First-principles data

dimolybdenum nitride in I41/amd, interstitial gallium diffusion | DFT-r2SCAN | Bader charge of Ga (in the lowest state): -0.40 e | magnetic moment of Ga (in the lowest state): 0 μB | relaxation volume (in the lowest state): 17.0 Å³ | shortest Ga-Mo distance (in the lowest state): 2.33 Å | shortest Ga-N distance (in the lowest state): 2.87 Å